Computed values

| compound | case | theory | remark | result |
|---|---|---|---|---|
| O vacancy near the SiO$_2$/Si$_{0.75}$Ge$_{0.25}$(001) interface, Si$_{0.75}$Ge$_{0.25}$ coherently strained to Si | 0.9 Å into the Si0.75Ge0.25 from interface 1, total charge 0, reaction: Si-Si + H2O → Si-OH + H-Si | RPBE + transition-state theory with a kT/h prefactor | one path at one site in one model; the bonds that change differ from those named; the reactants have a lower arrangement; not checked against measurements | order of magnitude, log10(k/s⁻¹), of the forward rate with zero-point vibrational energy correction at 125 °C 7.6; order of magnitude, log10(k/s⁻¹), of the forward rate with zero-point vibrational energy correction at 400 °C 10.0 |
| V_O near the SiO$_2$/4H-SiC interface, polar (0001) and (000-1) faces | 5.6 Å into the amorphous SiO2 from interface 2, the C face, (000-1), of 4H-SiC against SiO2, total charge 0, reaction: Si-Si + H2 → Si-H + H-Si | r²SCAN + transition-state theory with a kT/h prefactor | one path at one site in one model; not checked against measurements | order of magnitude, log10(k/s⁻¹), of the forward rate with zero-point vibrational energy correction at 125 °C -18.9; order of magnitude, log10(k/s⁻¹), of the forward rate with zero-point vibrational energy correction at 400 °C -5.6; log10 of the reverse-reaction rate per second with zero-point vibrational energy correction, 125 °C -22.4; log10 of the reverse-reaction rate per second with zero-point vibrational energy correction, 400 °C -7.7 |
| threefold-coordinated Si atom with one dangling bond and three O neighbours, near the interface between SiO$_2$ and Si$_{0.5}$Ge$_{0.5}$(001) strained to the Si lattice | 3.6 Å into the amorphous SiO2 from interface 2, total charge 0, reaction: Si-H + NH3 → Si-NH2 + H2 | r²SCAN + transition-state theory with a kT/h prefactor | one path at one site in one model; the reactants have a lower arrangement; not checked against measurements | order of magnitude, log10(k/s⁻¹), of the forward rate with zero-point vibrational energy correction at 125 °C -2.4; order of magnitude, log10(k/s⁻¹), of the forward rate with zero-point vibrational energy correction at 400 °C 4.1 |